Computed values

compound; space group; theory; result
Cl6LiNbTl; P-31c, No. 163; HSE06; theoretical least direct gap 1.49 eV
C8H9BrO2; Pnma, No. 62; r2SCAN+rVV10; "electron mass (along a) 2.8 m_e; electron mass (along c) 2.9 m_e"
CaNPRh; P4/nmm, No. 129; r²SCAN; "permittivity at 633 nm (ε1) 5.2; permittivity at 633 nm (ε2) 2.7"
CeHfO8Sr4; P2/m, No. 10; r2SCAN shifted to the HSE06 gap; "onset of direct absorption at 1 per μm 4.64 eV; theoretical onset above band gap 0.29 eV; onset of direct absorption at 10 per μm 5.21 eV; direct absorption at 589 nm 0.00 per μm; efficiency of an ideal solar cell 0.5 μm thick by direct absorption 0.0 %"